Computed values

1. Zr2Ti3CrN6 (P-1), lead on the zirconium site (Pb_{Zr}), 1 in 4: PBEsol+DMFT largest lasting magnetic moment of any d shell in the paramagnetic regime 2.398 Bohr magnetons, maximum instantaneous local moment of a d shell 2.749 Bohr magnetons
2. LiBa2RuO6 (Fm-3m): PBEsol+DMFT largest lasting magnetic moment of any d shell in the paramagnetic regime 0.454 Bohr magnetons, maximum instantaneous local moment of a d shell 1.745 Bohr magnetons